First-principles data

the gas-phase dissociation Zr(OMe)4(PH3) → Zr(OMe)3(PH3) + OCH3
functional: r²SCAN-D4//ωB97X-D3(BJ)
remark: not checked against measurements
BDE(0 K): 4.49 eV

the reactant complex of the gas-phase protolysis Sn(CH3O)3(CH3) + CH3OH → Sn(CH3O)4 + CH4, singlet
functional: ωB97X-D3(BJ)
entropy with respect to the infinitely separated reactants (298 K, 1 bar): -154.2 J/(mol K)
q_Hirshfeld (first reactant fragment): -0.12 e

reaction of the silicon oxynitride model cluster Si(OSiH3)2(NH2)-NHSiH3 with aqueous H2F3⁻ to break the Si–N bond, plus 3 explicit H2O, etchant conc. 1 M, proceeding associatively
functional: ωB97M-V/SMD//B3LYP-D4
remark: this method missed its lab check; the change with temperature is unreliable; probably overstates the barrier, as another protonated group would leave first; ωB97M-V's Si-N barriers are far below those from measured etch rates
free energy of activation ΔG_act (80 °C, max. rise from reactants or any prior minimum): 50.3 kJ mol⁻¹
log₁₀(k_TST/s⁻¹) per bond (80 °C, [etchant] = 1 M): 5.4

Aurivillius-phase Ta2Bi2SrO9 (Cmc21), Ce_Sr defect
functional: DD-RSH-CAM
remark: a further charge may be stable; not checked against measurements
upper limit of the stable charge-state range: 2 e
lowest stable charge state: 0.00 e

amorphous In-Zn-O with In:Zn = 1:5, O atom (of a hydroxyl; neighbours Zn at 2.01 Å (which has 4 O), Zn at 2.08 Å (5 O), In at 2.25 Å (5 O); H at 0.991 Å; 0.99 Å from the defect) at interstitial H (charge +1; as a hydroxyl; nearest metals Zn at 2.4 Å, In at 2.8 Å, Zn at 2.8 Å, Zn at 2.8 Å and In at 2.9 Å)
functional: r²SCAN with a full core hole
remark: such values missed their lab check; a learned potential made the glass; includes a lasting rearrangement of the glass
O K-edge absorption onset shift relative to the same atom without the defect: 1.60 eV
O K-edge XAS centroid shift vs. the same atom in the defect-free structure: 1.12 eV

SiO2 film on Si3N4, N atom (bonded to 3 Si at 1.72 to 1.74 Å; 2.5 Å from the defect's centre; 3.2 Å into the amorphous Si3N4 from the interface) at an N dangling bond (backed by two Si) with Se in place of the N (charge 0; 5.6 Å into the amorphous Si3N4 from the interface) in a stack
functional: HSE06 ΔSCF
remark: atoms' shifts narrowly missed their lab check; one small model of the interface
ΔEB(N 1s) referenced to the average line position inside the a-Si3N4 layer without the defect: -0.50 eV

monoclinic (P21/c) Hf0.5Zr0.5O2 with Y on 6.25% of cation sites and H on 3.12% of anion sites, zero external stress, random alloy modelled by one Hf15Zr15Y2O62H2 SQS
functional: HSE06 on r²SCAN+rVV10 geometries
remark: not checked against measurements
top of the occupied states relative to that of the polar Pca2_1 phase, anion-aligned: -0.02 eV
conduction-band offset relative to the polar Pca21 phase (anion-aligned): -0.19 eV

amorphous InGaZnO_x (In/Ga/Zn molar ratio 1/2/1), Ga atom (bonded to 4 O; 3.46 Å from the defect) at interstitial H (charge -1; as H on metal; nearest metals Zn at 1.6 Å, Zn at 1.8 Å, Zn at 2.9 Å, In at 3.3 Å and Ga at 3.5 Å)
functional: HSE06 on r²SCAN geometries
remark: such values missed their lab check; a learned potential made the glass; usually not the lowest form at this charge; includes a lasting rearrangement of the glass
gallium-71 quadrupolar coupling C_Q: 15.5 MHz

amorphous In-Ga-O with In:Ga = 1:5, Ga atom (bonded to 4 O; 3.03 Å from the defect) at interstitial H (charge -1; as H on metal; nearest metals Ga at 1.6 Å, In at 2.3 Å, Ga at 3.0 Å, In at 3.1 Å and Ga at 3.2 Å)
functional: LAK on r²SCAN geometries
remark: such values missed their lab check; a learned potential made the glass; usually not the lowest form at this charge
gallium-71 quadrupolar coupling C_Q: -10.4 MHz

wurtzite CdSe (P63mc), Er_Cd defect
functional: HSE06
remark: a further charge may be stable; this method missed its lab check
upper limit of the stable charge-state range: 1 e
lowest stable charge state: 0.00 e

oxygen-vacancy–fluorine complex near the interface of m-HfO2(001) grown on a-SiO2, located in the monoclinic-phase HfO2, 0.5 Å off interface #2
functional: HSE06
remark: one site in one model; includes a wider rearrangement of the stack; not checked against measurements
binding energy (positive if bound) relative to interstitial F 4.7 Å into the amorphous SiO2 (Fermi level at the VBM of monoclinic HfO2): 3.75 eV
binding energy (positive if bound) relative to interstitial F 4.7 Å into the amorphous SiO2 (Fermi level at mid-gap of monoclinic HfO2): 3.75 eV
binding energy (positive if bound) relative to interstitial F 4.7 Å into the amorphous SiO2 (Fermi level at the CBM of monoclinic HfO2): 2.24 eV

4-atom indium nucleus on clean WC(0001) (W-terminated), lowest-energy non-flat-lying structure
functional: r²SCAN+rVV10
shortest intracluster In–In distance: 3.01 Å
min. distance to a surface tungsten atom: 2.80 Å
sum of the Bader charges of the cluster atoms: 0.01 e
cluster net spin magnetic moment from Hirshfeld analysis: 0.4 μB
cluster–support adhesion energy, E_adh (gas-phase cluster fixed in the adsorbed geometry as reference, positive for binding): 7.67 eV

SnF4(001) facet, reaction SnI2* + F* + SiI4(g) → SnI3* + SiFI3(g) at a top Sn atom (originally bonded to 6 F), 1.65 nm² surface cell
functional: RPBE//r²SCAN+rVV10
remark: not checked against measurements; a state may be metastable
reaction energy of the ligand's uptake: -0.97 eV

the gas-phase oxidative addition Ru(CH3)Cp(CO) + CH3OH → RuH(CH3O)(CH3)Cp(CO)
functional: PW6B95-D3(BJ)//ωB97X-D3(BJ)
remark: the same calculation in ωB97M-V missed its lab check on transition metals' reaction enthalpies; the path may end in a higher isomer of the product
ΔH_rxn at 298 K: 9.6 kJ mol⁻¹

an extra Y atom in porous organosilicate glass (SiCOH) with two methyl groups to three Si, mean over cells' lowest sites
functional: PBEsol on r²SCAN geometries
remark: not checked against measurements; the glass is a bond-switching model
double donor level (+2/+1) above Ev: 0.77 eV
donor level (+1/0) above Ev: 4.54 eV

monoclinic HfO2 (P21/c), Nb on Hf's site next to Zr on Hf's site, charge 0, spin 1/2, about C1 symmetry, nucleus: Zr with 7 O at 2.04 to 2.27 Å, part of the defect, 3.92 Å from the atom with the most spin
functional: PBEsol on HSE06 geometries
remark: hardly checked against measurements for such a metal; the isotropic part is numerically unsure by about 3 MHz; the isotropic part lacks core polarization
a_iso(⁹¹Zr): 0.70 MHz

B-Ta2O5 (C2/c), Be_Ta defect
functional: HSE06
remark: a charge may not be stable; the host's gap is unsure
donor level (+1/0) above Ev: 1.62 eV

cubic diamond (C), W_C defect, N↑ − N↓ equivalent to 1 μB at q = +1 and 2 μB at q = 0
functional: HSE06
remark: such energies were too low in their lab check
vertical emission energy for radiative electron capture at charge state +1: 3.95 eV
vertical electron photoionization energy of the defect in charge state 0: 4.11 eV
vertical PL energy, valence band hole captured by the defect at q = 0: 1.19 eV
vertical absorption energy for exciting a valence band electron to the defect at charge +1: 1.34 eV

α-Ga2O3 (R-3c) with In on 1.56% of the Ga sites (6.5×10²⁰ cm⁻³), periodic array of neutral dopants, at the undoped r2SCAN lattice, no spin-orbit coupling
functional: r2SCAN
remark: not checked against measurements
impurity potential seen by electrons 1.04 eV from EC at a crystal momentum transfer of 0.59 Å⁻¹ (rms matrix element × V_cell): 24 eV Å³

amorphous Ga-Zn-O with Ga:Zn = 1:1, Zn atom (with a share of the trapped electrons; neighbours O at 1.96, 2.08 and 2.09 Å; nearest metal Zn at 2.39 Å; 1.78 Å from the defect) at an O vacancy holding one H (charge -1; as H on metal; the missing O was bonded to 1 Ga and 3 Zn; nearest metals Zn at 1.7 Å, Ga at 1.7 Å, Zn at 1.8 Å, Zn at 2.1 Å and Zn at 3.7 Å)
functional: r2SCAN
remark: not checked against measurements; a learned potential made the glass; it may ionize in a larger cell; metals trap two of the electrons; without the cell's charged background, about 0.2 eV higher per unit of positive charge; with the core hole its sign may differ
initial-state Zn 1s core-level binding energy shift relative to the Zn average in the defect-free film: 0.15 eV
defect-induced initial-state shift in the Zn 1s binding energy of the same atom: 0.17 eV

N2H4 adsorbed on Rh(211) precovered with 1.7 (EtCp) per nm², 1.78 nm² cell
functional: r²SCAN+rVV10//rev-vdW-DF2
remark: the same calculation in rev-vdW-DF2 missed its lab check on clean surfaces; the slab's lower magnetic state isn't used; the clean surface's cell may differ in width
change in adsorption energy relative to the clean surface (positive = weaker binding): 0.34 eV

amorphous InGaZnO_x (In/Ga/Zn molar ratio 10/1/1), O atom (bonded to 4 In; 3.95 Å from the defect) at interstitial H (charge -1; as H on metal; nearest metals In at 1.8 Å, Zn at 2.7 Å, In at 2.9 Å, In at 3.3 Å and Ga at 3.3 Å)
functional: r2SCAN
remark: such values missed their lab check; a learned potential made the glass; the structure isn't a minimum in HSE06; usually not the lowest form at this charge
nuclear quadrupole coupling constant C_Q of ¹⁷O: -1.29 MHz
quadrupolar asymmetry parameter ηQ: 0.76

Ni(iPr-dad)2 adsorbed on Ni/Si-terminated NiSi(010) (axes b < a < c), iPr-dad: 1,4-diisopropyl-1,4-diazabutadiene
functional: detailed balance with unit sticking on optB88-vdW//rev-vdW-DF2
remark: the same calculation in rev-vdW-DF2 missed its lab check on binding energies
log10 of the desorption rate constant in s⁻¹ at 200 °C: -14.7
log10 of the desorption rate constant in s⁻¹ at 300 °C: -8.5
log10 of the desorption rate constant in s⁻¹ at 400 °C: -4.1

wurtzite ZnO (P63mc), Sc on Zn's site, in its lowest form at each charge
functional: r2SCAN
remark: not checked against measurements
lowest diagonal component of the elastic dipole tensor in its principal axes, for charge state +1 and a Fermi level at the valence band edge (positive if it swells the crystal): 4.5 eV
elastic dipole tensor, middle principal component, q = +1, EF at VBM, positive if the defect expands the lattice: 6.9 eV
largest principal elastic dipole component, q = +1, Fermi level referenced to and set at the VBM (positive sign for lattice dilation): 6.9 eV